Calculated properties

## Pr$_{3}$Pd$_{4}$Ge$_{4}$ (praseodymium palladium germanide) (space group Immm, orthorhombic), (121) facet
r2SCAN results
vacuum work function: 3.62 eV